Formula; Space group; Method; Remark; Energy of mixing from Rb2Sn2O3 and K2Sn2O3 in the R-3m structure [meV/atom]
KRbSn2O3; R-3m, rhombohedral; LDA; doubtful: the cell and its end members may not have kept one structure; 2.724